Compound	Space group	Case	Method	Remark	Result
bulk solid NiCl2	R-3m	etch reaction NiCl2(s) + CF3COOH(g) → NiCl(CF3COO)(g) + HCl(g)	HSE06-D3(BJ)//r2SCAN+rVV10	only r2SCAN+rVV10 has a lab check's verdict	overall reaction energy per atom removed 2.85 eV
HCOOH adsorbed on Ru(0001)	-	-	detailed balance with unit sticking on rev-vdW-DF2	this method missed its lab check on binding energies	log10 of the desorption rate constant in s⁻¹ (200 °C) 8.0; log10 of the desorption rate constant in s⁻¹ (300 °C) 9.4; log10 of the desorption rate constant in s⁻¹ (400 °C) 10.4
amorphous In-Ga-Zn-O (In:Ga:Zn = 4:2:3)	-	O atom (bonded to 2 In and 1 Zn; 2.97 Å from the defect) at an O vacancy holding one H (charge +1; as H on metal; the missing O was bonded to 2 In and 2 Zn; nearest metals Zn at 1.8 Å, Zn at 1.9 Å, In at 2.0 Å, In at 2.6 Å and In at 3.7 Å)	r²SCAN	such values missed their lab check; a learned potential made the glass	quadrupole coupling C_Q of ¹⁷O -5.07 MHz; field-gradient asymmetry η 0.75
monoclinic hafnium oxide	P2_1/c	C at an interstitial site, charge +2, C1 symmetry, local vibrational mode: the 3rd highest of 3, mostly of atoms other than the defect's C	PBEsol at r2SCAN's lattice	its lab check passed, but had no case like this; may lie within the host's longitudinal optical band	harmonic wavenumber 819 cm-1
decomposition of Ti(CH3)Cl3* into TiCl3* + CH3* on the Si-terminated (021) facet of TiSi2 in the C49 structure (cell axes a < c < b)	-	-	r2SCAN+rVV10//rev-vdW-DF2	this method puts whole depositions too far uphill; the surface itself rearranges	reaction energy (each species adsorbed separately) -2.16 eV
a free-standing (100) film of 6 cation layers cut from θ (C2/m) Al2O3	-	indexed on a 11.8 × 2.9 × 5.6 Å cell, 2×1 cell, with 1 × (O added as a peroxide) on each face per 33 Å² cell	r2SCAN+rVV10	not checked against measurements	spacing between cation layers 1 and 2 (counted from the surface, mean of both faces) 2.849 Å; spacing between cation layers 2 and 3 (counted from the surface, mean of both faces) 2.841 Å; spacing between cation layers 3 and 4 (counted from the surface, mean of both faces) 2.842 Å
gas-phase dissociation Sr(allyl)2⁺ → Sr(allyl) + allyl⁺	-	-	ωB97M-V//ωB97X-D3(BJ)	not checked against measurements	dissociation energy at 0 K 4.01 eV
silanol-terminated SiO2 (α-cristobalite, (101) face) with 4.9 single ≡Si–OH sites per nm²	-	surface O atom (bonded to Si, and to Zn of the adsorbate; 0.3 Å below the adsorbate-free surface's top heavy atom) beside the adsorbed product of the step O-SiMe3* + ZnEt2 → O-ZnEt* + SiMe3Et (earlier: SiMe3(NMe2) binds at O-H and loses NMe2 as HNMe2), coverage 0.61 per nm²	HSE06 ΔSCF on r2SCAN+rVV10 geometries	its lab check passed, but had no case like this; the product may have lower forms	core-level O 1s binding energy (from the vacuum level of the adsorbate-free surface, calibrated to one measured line) 536.29 eV; core-level O 1s binding-energy shift (relative to the substrate's own line) -1.66 eV
interstitial O in a-InGaZnO4 at a reduced density of 4.75 g/cm³	-	at a site where it rests at charge 0 as a peroxide ion, with O bonded to Ga at 1.90 Å, Ga at 1.95 Å, and O bonded to Zn at 2.07 Å, In at 2.33 Å, Fermi level at the conduction band minimum, against ½O2	HISS	a learned potential made the glass; not checked against measurements, and a related check on crystals missed; a single hole may be bound too weakly; one site in one model	formation energy (charge -1) -0.37 eV
SiH2(NMe2)2 adsorbed on a free monolayer of MoS2	-	coverage 0.72 per nm², intact	r2SCAN+rVV10	-	shortest nonbonded distance from adsorbate H to surface S 2.92 Å; largest change in Si-N bond length on adsorption 0.016 Å
polar orthorhombic (Pca21) HfO2 with Ca on 3.12% of the cation sites and compensating vacancies on 1.56% of the O sites	-	(001) film at +2% biaxial strain, one quasi-random Hf31CaO63 cell, lowest unconstrained path found for polarization reversal in 32 formula units	HSE06 on r2SCAN+rVV10 geometries	not checked against measurements; the path passes a structure below both polar states; its saddle is one of uniform reversal	switching barrier 11.4 meV per formula unit
h-boron nitride	-	Mo-on-B substitution	HSE	-	distance from the Mo atom to its nearest neighbour, N (charge -1) 1.96 Å; displacement of the Mo atom from the lattice site (charge -1) 1.42 Å; distance from the Mo atom to its nearest neighbour, N (charge -2) 2.03 Å; displacement of the Mo atom from the lattice site (charge -2) 1.47 Å